Computed values

Task: estimate the HSE06 result for HfAgRbTe3 (P21/m).
Answer: theoretical least direct gap 0.80 eV and theoretical band gap with spin-orbit coupling 0.61 eV

Q: What does HSE06 give for ZnSbO3 (R3)?
A: The theoretical band gap is 2.28 eV.

Task: estimate the the study of doping limits (r²SCAN, against HSE06's band edges) result for sodium cuprate(III) (NaCuO2) (C2/m).
Answer: n-type doping limit below the conduction-band bottom -1.19 eV and p-type doping limit above the valence-band top 0.27 eV

Q: What does r²SCAN give for the Ca4As2Se (112) surface (I-42d) (remark: may be polar)?
A: The surface energy is 0.76 J/m².